PBEsol gives orthorhombic Gd2GeMn2Si5 (space group Amm2) a volume of 16 Å³ per atom.
r2SCAN+D3(BJ) predicts that trigonal Ca2In2S5 (space group P-3m1) (+0.8% biaxial strain in the (0001) plane) has a volume of 25 Å³ per atom.